Formula  Symmetry  System  Method  Remark  Highest phonon wavenumber at q = 0 (without LO–TO splitting) [cm⁻¹]
Rb2AgRhF6  Fm-3m  on the lattice of Cs2AgRhF6  r²SCAN  without LO-TO splitting  490
Bi2O2Te  #139  uniaxially strained by +1% along [001]  HSE06  without LO-TO splitting  400